Computed values

BiNiNbO5 (P-1) by r2SCAN+U (remark: Some of its fitted couplings may be false, so none of these values can be relied on) -> average on-site plus induced spin moment μ_s per Ni 2 μ_B
Y5Mn2Bi (I4/mcm) by r2SCAN meta-GGA -> average Y Bader charge 1.15 e, average Mn Bader charge -1.84 e, average Bi Bader charge -2.09 e
C10H20Cl2CuN4O10 (P-1) by r2SCAN+rVV10 -> number of 2p electrons per carbon atom in filled states 2.4, centroid of the occupied C 2p PDOS (E_VBM = 0) -5.55 eV, number of 2p electrons per oxygen atom in filled states 4.9, centroid of the occupied O 2p PDOS (E_VBM = 0) -3.74 eV, number of 3p electrons per chlorine atom in filled states 5.0, centroid of the occupied Cl 3p PDOS (E_VBM = 0) -3.29 eV
Mg2CuGa (P21/m) by r2SCAN meta-GGA -> ρλ figure of merit along the worst transport axis 16.5 ×10⁻¹⁶ Ω m²
Sc5SnTe5 (C2/m) by r2SCAN+rVV10 (remark: metallic, and in good metals electrons carry most of the heat) -> bulk/shear modulus ratio 1.53, longitudinal sound velocity v_L 4.42 km s⁻¹, shear-wave speed c_s 2.61 km s⁻¹, mean sound velocity v_m 2.89 km s⁻¹, Debye characteristic temperature 287 K, theoretical minimum κ_L 0.59 W m⁻¹ K⁻¹
La2ScSnO (P4/mmm) by r2SCAN meta-GGA -> total magnetic moment per atom 0.00 μ_B/atom
MnWO3Cl2 (Cmcm) by r2SCAN+U -> electron effective mass along a 0.70 m₀, electron effective mass along b 3.6 m₀, electron effective mass along the c axis 4.9 m₀
Na3Ac2(BO3)3 (Amm2) by HSE06 hybrid DFT -> calculated minimum direct energy gap 5.19 eV, calculated band gap with SOC 5.17 eV, calculated minimum direct band gap with spin-orbit coupling 5.17 eV